DFT results

At the DFT (LDA) level, CuPd2Sn (No. 225) (constrained to the Ni2CuSn lattice) shows a wavenumber of the lowest-lying optical phonon at the Brillouin zone centre (negative if imaginary) of 204.2 cm^-1.
According to rVV10, Cu2ZrO3 (P21/m) has a wavenumber of the lowest-lying optical phonon at the Brillouin zone centre (negative if imaginary) of -79.33 cm^-1.
At the SevenNet-0 (machine-learned potential) level, AsCaO6P (No. 149) shows a wavenumber of the lowest-lying optical phonon at the Brillouin zone centre (negative if imaginary) of 188.3 cm^-1.
According to DFT (LDA), CoMnSi2Ti (No. 119) has a wavenumber of the lowest-lying optical phonon at the Brillouin zone centre (negative if imaginary) of 157.5 cm^-1.
According to PET-MAD-S 1.6 (machine-learned potential), BaCd2Rb2S4 (No. 12) has a wavenumber of the lowest-lying optical phonon at the Brillouin zone centre (negative if imaginary) of 34.08 cm^-1.
According to SevenNet-l3i5 (machine-learned potential), LaScSe3 (No. 11) has a wavenumber of the lowest-lying optical phonon at the Brillouin zone centre (negative if imaginary) of 36.88 cm^-1.
According to DFT-PBEsol, NaPb3Ta2O9 (P-3m1) has a wavenumber of the lowest-lying optical phonon at the Brillouin zone centre (negative if imaginary) of -150.1 cm^-1.
At the MACE-MPA-0 (machine-learned potential) level, Au2Cu3NiSn2 (No. 38) shows a wavenumber of the lowest-lying optical phonon at the Brillouin zone centre (negative if imaginary) of 35.53 cm^-1.
At the PET-OMat-S (machine-learned potential) level, Ca2NiZn2 (No. 71) shows a wavenumber of the lowest-lying optical phonon at the Brillouin zone centre (negative if imaginary) of 54.90 cm^-1.
According to rev-vdW-DF2, orthorhombic SiSe2 (Ibam) (-3% biaxial strain in the (001) plane) has a wavenumber of the lowest-lying optical phonon at the Brillouin zone centre (negative if imaginary) of 66.43 cm^-1.
According to DFT-PBEsol, BaHIO (No. 186) has a wavenumber of the lowest-lying optical phonon at the Brillouin zone centre (negative if imaginary) of 15.14 cm^-1, an ε_∞ (isotropic average) of 3.549, a directionally averaged long-wavelength refractive index of 1.884 and a linear birefringence (e-ray index minus o-ray index) of 0.021.
According to MACE-MPA-0 (machine-learned potential), BaCoCuLuO5 (No. 99) has a wavenumber of the lowest-lying optical phonon at the Brillouin zone centre (negative if imaginary) of 70.63 cm^-1.